First-principles data

CdZnS₂ [P-4m2, #115] by PBEsol → electron effective mass 0.14 mₑ
WSeS [P-6m2], 2 + 2 superlattice by rev-vdW-DF2 → electron effective mass 0.43 mₑ
Cd₂Hg₂S₃Se [Pmm2, #25], 2 + 2 superlattice by r2SCAN → electron effective mass 0.05 mₑ
ZrSnGeSiO₈ [Pm, #6], 1 + 1 superlattice by PBEsol → electron effective mass 0.36 mₑ
layered hexagonal scandium mononitride by revPBE → electron effective mass 0.36 mₑ
NaAgCl₂ [P4/mmm, #123], 1 + 1 superlattice by r2SCAN+D3(BJ) → electron effective mass 0.32 mₑ
CsCl-type RbBr [Pm-3m] by PBEsol → electron effective mass 0.30 mₑ
defect chalcopyrite mercury thiogallate [I-4, #82] by PBE → electron effective mass 0.19 mₑ
InGaSeS [P21], 2 + 2 superlattice by PBEsol (remark: doubtful: the k-points may have missed a band edge, or a crossing of bands) → electron effective mass 0.26 mₑ
Ga₄P₂AsSb [I-4, #82] by PBEsol → electron effective mass 0.07 mₑ
Sn₂Ge₂SSe₃ [Pm, #6], 2 + 2 superlattice by rev-vdW-DF2 → electron effective mass 0.41 mₑ
BaSrCa₂N₂Cl₂ [R3m, #160], 1 + 1 superlattice by r2SCAN+rVV10 → electron effective mass 0.76 mₑ